First-principles data

When a neutral Y atom on Ga's site in H-covered GaN(000-1) (H on three top atoms in four, 1.05 nm² cell) is calculated with r²SCAN+rVV10 (remark: includes a rearrangement of the surface), the fourth-layer mean Y–host bond length is 2.32 Å.